Task: estimate the PBEsol result for inverse perovskite Ti<sub>3</sub>InN (+4.5% uniaxial strain along [001]).
Answer: uniaxial stress, positive in tension 3.391 GPa

Q: What does LDA give for AlBN2 (space group Pm) (+2% uniaxial strain along [100], other dimensions held)?
A: The uniaxial stress, positive in tension is 4.309 GPa.